According to PBEsol ΔSCF on r2SCAN+rVV10 geometries, a surface Hf atom (bonded to 5 O and H; 0.9 Å below the adsorbate-free surface's top heavy atom) beside reacted trisilylamine (split into H8NSi3 (on Hf and O) and H (on Hf)) on bare monoclinic HfO2(001) (coverage 0.95 per nm²) (remark: its lab check passed, but had no case like this; the surface is metastable, as it has a lower form; other products may be lower; less sure for a transition metal in a compound) has a Hf 4f7/2 binding energy shift relative to the substrate peak of -0.24 eV.